DFT results

Compound	Symmetry	Theory	Remark	Electronic thermal conductivity by Wiedemann Franz at 300 K [W/(m K)]	Bulk over shear modulus	Longitudinal sound speed [km/s]	Transverse sound speed [km/s]	Mean sound speed [km/s]	Debye temperature [K]	Minimum lattice thermal conductivity [W/(m K)]
Sc3RhGaAl2Ge2	Amm2	r2SCAN meta-GGA	metallic, and in good metals electrons carry most of the heat	17	1.42	6.35	3.83	4.23	488	1.2
Ho2NiAs2	P63/mmc	r2SCAN meta-GGA	metallic, and in good metals electrons carry most of the heat	11	1.89	4.50	2.50	2.79	305	0.71